DFT results

Crystal; Symmetry; Case; Theory; Remark; Mean nearest-neighbour (NN) spacing [Å]; Distance between the top and bottom atomic planes of the slab [Å]; Separation of the closest pair of atoms [Å]
B2FeMn; Amm2; (010) slab, thickness t = 8.7 Å; r2SCAN; -; 1.951; 7.377; 1.716
KTe2Y; R-3m; (10-10) slab, thickness t = 10.2 Å; r2SCAN; -; 3.079; 11.49; 2.847
Al5Co4Ir; P4/mmm; (101) slab, thickness t = 11.2 Å; r2SCAN; -; 2.447; 10.69; 2.377
SrMg2InGe; I4mm; (100) surface, 6.8 Å film; r2SCAN; -; 2.838; 4.887; 2.602
Ti2N2O; Cmc21; (010) surface, 12.0 Å film; HSE06; -; 1.813; 11.74; 1.734
La4RuAu; C2/c; (100) surface, 8.3 Å film; r2SCAN; -; 2.823; 7.099; 2.752
ordered Sn0.25Ge0.75S0.5Se0.5; R3m; (11-20) slab, thickness t = 5.9 Å; PBEsol; -; 2.440; 3.985; 2.211
ordered LaAs0.5Sb0.5; P4/mmm; (110) slab, thickness t = 12.6 Å; r2SCAN; -; 3.104; 9.938; 2.988
Si2V3; P4/mbm; (100) slab, thickness t = 9.5 Å; r2SCAN; -; 2.413; 8.239; 2.345
Mg2CdZn2Te5; I-4m2; (100) surface, 6.7 Å film; HSE06; -; 2.689; 4.896; 2.621
Ba6CaMg; I4/mmm; (100) slab, thickness t = 6.4 Å; PBEsol; -; 3.779; 3.621; 3.500
TiVW; P4/nmm; (100) surface, 9.3 Å film; r2SCAN; -; 2.597; 7.727; 2.501
L12 Co3V; -; (311) slab, thickness t = 4.2 Å; PBEsol; doubtful: the cells may differ in a second way, such as a distortion that only some of them made, so their differences needn't come from the stated change; 2.270; 3.141; 2.180
WMo; Amm2; (010) surface, 8.9 Å film; r2SCAN; -; 2.660; 6.584; 2.649
LaAlSi2; P-3m1; (11-20) surface, 10.4 Å film; r2SCAN; -; 2.607; 8.662; 2.367
B2LaRu2; Fddd; (010) slab, thickness t = 6.8 Å; r2SCAN; -; 2.226; 5.364; 2.021